First-principles data

monoclinic zirconium oxide, Zr-site Pt (Pt(Zr)), charge -3, spin 1/2, about C1 symmetry, nucleus: O with 1 Pt at 2.03 Å and 3 Zr at 2.07 to 2.23 Å, 2.03 Å from the atom with the most spin | r2SCAN on HSE06 geometries (remark: this charge is never the stable one) | quadrupole coupling eQVzz/h of ¹⁷O: -3.04 MHz | net spin on the atom (in its Voronoi cell): 0.018 electrons
HfO2 (Pca21), F on O's site next to Si on Hf's site, charge 0, spin 1/2, on the O site with 3 Hf at a mean 2.10 Å, about C1 symmetry, nucleus: O with 1 Si at 1.72 Å and 3 Hf at 2.27 to 2.33 Å, 1.72 Å from the atom with the most spin | r2SCAN on HSE06 geometries (remark: this charge is never the stable one; the electron may be partly the host's own) | quadrupole coupling eQVzz/h of ¹⁷O: -2.87 MHz | net spin on the atom (in its Voronoi cell): 0.051 electrons